{"formula": "ErCu(TeO₃)₂Cl", "sg": "P2₁/c", "xc": "r2SCAN+U", "electrons per atom (filled shells, Te 5p)": 1.9, "band centre from the valence band top (filled shells, Te 5p) [eV]": -4.25, "electrons per atom (filled shells, Cl 3p)": 5.7, "band centre from the valence band top (filled shells, Cl 3p) [eV]": -1.01, "electrons per atom (filled shells, O 2p)": 5.0, "band centre from the valence band top (filled shells, O 2p) [eV]": -2.83}
{"formula": "Sc5ZrAl4", "sg": "P4/mmm", "xc": "r2SCAN", "electrons per atom (filled shells, Sc 3d)": 1.9, "band centre from the Fermi level (filled shells, Sc 3d) [eV]": -1.64, "electrons per atom (filled shells, Zr 4d)": 3.2, "band centre from the Fermi level (filled shells, Zr 4d) [eV]": -1.10, "electrons per atom (filled shells, Al 3p)": 2.4, "band centre from the Fermi level (filled shells, Al 3p) [eV]": -2.59}
{"formula": "Cu2HgSiTe3S", "sg": "Cm", "xc": "r2SCAN+rVV10", "electrons per atom (filled shells, Cu 3d)": 9.8, "band centre from the valence band top (filled shells, Cu 3d) [eV]": -2.33, "electrons per atom (filled shells, Hg 5d)": 10, "band centre from the valence band top (filled shells, Hg 5d) [eV]": -7.48, "electrons per atom (filled shells, Si 3p)": 2.4, "electrons per atom (filled shells, Te 5s)": 1.8}
{"formula": "CuAgAu₂", "sg": "Pmm2", "xc": "r2SCAN", "electrons per atom (filled shells, Cu 3d)": 9.8, "band centre from the Fermi level (filled shells, Cu 3d) [eV]": -2.30, "electrons per atom (filled shells, Ag 4d)": 9.9, "band centre from the Fermi level (filled shells, Ag 4d) [eV]": -4.80, "electrons per atom (filled shells, Au 5d)": 9.8, "band centre from the Fermi level (filled shells, Au 5d) [eV]": -4.52}
{"formula": "Ba₂Cu₂As₃", "sg": "Cmcm", "xc": "r2SCAN+rVV10", "electrons per atom (filled shells, As 4p)": 4.3, "band centre from the Fermi level (filled shells, As 4p) [eV]": -2.60}
{"formula": "K₂LaIO₆", "sg": "Fm3̄m", "xc": "r2SCAN", "electrons per atom (filled shells, K 3p)": 6.0, "band centre from the valence band top (filled shells, K 3p) [eV]": -11.71, "electrons per atom (filled shells, La 5d)": 1.3, "band centre from the valence band top (filled shells, La 5d) [eV]": -2.93, "electrons per atom (filled shells, La 4f)": 0.3, "band centre from the valence band top (filled shells, La 4f) [eV]": -1.84}
{"formula": "AgSn₃Se₆", "sg": "R3", "xc": "r2SCAN+rVV10", "electrons per atom (filled shells, Ag 4d)": 9.8, "band centre from the Fermi level (filled shells, Ag 4d) [eV]": -3.77, "electrons per atom (filled shells, Sn 5s)": 1.4, "band centre from the Fermi level (filled shells, Sn 5s) [eV]": -7.70, "electrons per atom (filled shells, Sn 5p)": 2.0, "electrons per atom (filled shells, Se 4p)": 4.5}
{"formula": "Ti2Ta4C3S3", "sg": "C2/c", "xc": "r2SCAN", "electrons per atom (filled shells, Ti 3d)": 2.9, "band centre from the Fermi level (filled shells, Ti 3d) [eV]": -3.38, "electrons per atom (filled shells, Ta 5d)": 3.9, "band centre from the Fermi level (filled shells, Ta 5d) [eV]": -4.47, "electrons per atom (filled shells, C 2p)": 3.3, "band centre from the Fermi level (filled shells, C 2p) [eV]": -5.01}
{"formula": "Ba3LaBi2O9", "sg": "P-3m1", "xc": "r2SCAN", "electrons per atom (filled shells, Ba 5p)": 5.9, "band centre from the Fermi level (filled shells, Ba 5p) [eV]": -13.05, "electrons per atom (filled shells, La 5d)": 1.3, "band centre from the Fermi level (filled shells, La 5d) [eV]": -3.81, "electrons per atom (filled shells, La 4f)": 0.3, "band centre from the Fermi level (filled shells, La 4f) [eV]": -2.89}
{"formula": "C2H6NI2", "sg": "P-1", "xc": "r2SCAN+rVV10", "electrons per atom (filled shells, I 5p)": 5.3, "band centre from the valence band top (filled shells, I 5p) [eV]": -1.29}
{"formula": "Cs2KBiF6", "sg": "Fm-3m", "xc": "r2SCAN", "electrons per atom (filled shells, Bi 6p)": 1.0, "band centre from the valence band top (filled shells, Bi 6p) [eV]": -3.93, "electrons per atom (filled shells, F 2p)": 5.7, "band centre from the valence band top (filled shells, F 2p) [eV]": -2.62}
{"formula": "La3Zn2In3", "sg": "Cmcm", "xc": "r2SCAN", "electrons per atom (filled shells, In 5s)": 1.2, "band centre from the Fermi level (filled shells, In 5s) [eV]": -5.64, "electrons per atom (filled shells, In 5p)": 2.5, "band centre from the Fermi level (filled shells, In 5p) [eV]": -1.83}
{"formula": "RbCdFe₂Br₈", "sg": "C2/m", "xc": "r2SCAN+U+rVV10", "electrons per atom (filled shells, Rb 4p)": 6.0, "band centre from the Fermi level (filled shells, Rb 4p) [eV]": -10.24, "electrons per atom (filled shells, Cd 4d)": 10, "band centre from the Fermi level (filled shells, Cd 4d) [eV]": -8.22, "electrons per atom (filled shells, Fe 3d)": 6.1, "band centre from the Fermi level (filled shells, Fe 3d) [eV]": -5.28}
{"formula": "MgCrN₂", "sg": "Pna2₁", "xc": "r2SCAN", "electrons per atom (filled shells, Cr 3d)": 4.3, "band centre from the Fermi level (filled shells, Cr 3d) [eV]": -3.65, "electrons per atom (filled shells, N 2p)": 4.4, "band centre from the Fermi level (filled shells, N 2p) [eV]": -4.22}
{"formula": "Rb₃U₃NpS₈", "sg": "R3̄m", "xc": "r2SCAN+rVV10", "electrons per atom (filled shells, Np 5f)": 4.1, "band centre from the Fermi level (filled shells, Np 5f) [eV]": -1.15, "electrons per atom (filled shells, S 3p)": 4.7, "band centre from the Fermi level (filled shells, S 3p) [eV]": -3.73}
{"formula": "Ra5GeBr5", "sg": "C2/m", "xc": "r2SCAN+rVV10", "electrons per atom (filled shells, Ge 4s)": 1.8, "band centre from the Fermi level (filled shells, Ge 4s) [eV]": -7.56, "electrons per atom (filled shells, Ge 4p)": 4.4, "band centre from the Fermi level (filled shells, Ge 4p) [eV]": -1.40, "electrons per atom (filled shells, Br 4p)": 5.8, "band centre from the Fermi level (filled shells, Br 4p) [eV]": -5.88}